First-principles data

We ran r2SCAN on interstitial N adjacent to a substitutional Zr impurity at the Hf site in m-HfO₂ (charge -1, at a 3-fold site of O, C1 symmetry, local vibrational mode: the only one, mainly a stretch of O-N) (remark: its lab check passed, but had no case like this) and found that its ν_harm(¹⁵N) − ν_harm(¹⁴N) for isotopic substitution of the defect N is -14.4 cm^-1 and its change in harmonic vibrational frequency on ¹⁸O labelling of one ¹⁶O lying 1.50 Å from the N of the defect is -23.5 cm^-1.

When Au on Si's site next to C on Si's site in diamond cubic Si (Fd-3m) (charge 0, Cs but nearly C3v symmetry, local vibrational mode: the highest of 2) is calculated with r2SCAN, the ¹²C→¹³C isotope shift of the harmonic frequency for the defect's C atom is -20.4 cm^-1 and the harmonic frequency shift on substituting ³⁰Si for ²⁸Si at a neighboring site 1.94 Å from the defect C atom is -2.8 cm^-1.

When a substitutional S impurity at the O site adjacent to a substitutional B impurity at the Si site in α-quartz SiO₂ (charge +2, C1 symmetry, local vibrational mode: the 2nd highest of 2, mainly a stretch of O-B) is calculated with r2SCAN (remark: its lab check passed, but had no case like this; may lie within the host's longitudinal optical band), the harmonic vibrational frequency shift on substituting ¹⁰B for the defect's ¹¹B is 10.3 cm^-1.